Computed values

* rhombohedral KIF6 (potassium hexafluoroiodate) (#148): r²SCAN Bader volume averaged over K sites 19.8 Å³, Bader volume averaged over I sites 11.8 Å³, Bader volume averaged over F sites 15.5 Å³
* CaYb(CN2)Cl2 (Cm): r²SCAN Bader volume averaged over Ca sites 13.0 Å³, Bader volume averaged over Yb sites 15.9 Å³, Bader volume averaged over C sites 6.0 Å³, Bader volume averaged over N sites 16.7 Å³, Bader volume averaged over Cl sites 29.3 Å³
* orthorhombic perovskite EuRhO3: r²SCAN Bader volume averaged over Eu sites 14.4 Å³, Bader volume averaged over Rh sites 11.5 Å³, Bader volume averaged over O sites 11.1 Å³
* SrSnSi3O9 (P-6c2): r²SCAN Bader volume averaged over Sr sites 19.2 Å³, Bader volume averaged over Sn sites 9.6 Å³, Bader volume averaged over Si sites 2.8 Å³, Bader volume averaged over O sites 16.4 Å³
* cubic MnAlCr4S8 (#216): r²SCAN Bader volume averaged over Mn sites 13.7 Å³, Bader volume averaged over Al sites 5.8 Å³, Bader volume averaged over Cr sites 9.8 Å³, Bader volume averaged over S sites 24.4 Å³
* WNi12Sn3 (P4/mmm): r²SCAN Bader volume averaged over W sites 13.5 Å³, Bader volume averaged over Ni sites 11.6 Å³, Bader volume averaged over Sn sites 14.9 Å³
* orthorhombic HfZr5 (#65): r²SCAN Bader volume averaged over Hf sites 26.8 Å³, Bader volume averaged over Zr sites 22.4 Å³
* rhombohedral MgAuAl4Ge2 (#166): r²SCAN Bader volume averaged over Mg sites 7.1 Å³, Bader volume averaged over Au sites 38.4 Å³, Bader volume averaged over Al sites 8.2 Å³, Bader volume averaged over Ge sites 37.6 Å³
* orthorhombic CaAuIn4 (#51): r²SCAN Bader volume averaged over Ca sites 15.6 Å³, Bader volume averaged over Au sites 28.1 Å³, Bader volume averaged over In sites 26.8 Å³
* VCr4Mn5 (P4/mmm): r²SCAN Bader volume averaged over V sites 12.1 Å³, Bader volume averaged over Cr sites 13.7 Å³, Bader volume averaged over Mn sites 14.6 Å³
* tetragonal V4GaAl4 (#139): r²SCAN Bader volume averaged over V sites 14.0 Å³, Bader volume averaged over Ga sites 20.7 Å³, Bader volume averaged over Al sites 13.9 Å³
* cubic Ca3SiO (#221): r²SCAN Bader volume averaged over Ca sites 14.1 Å³, Bader volume averaged over Si sites 46.4 Å³, Bader volume averaged over O sites 15.0 Å³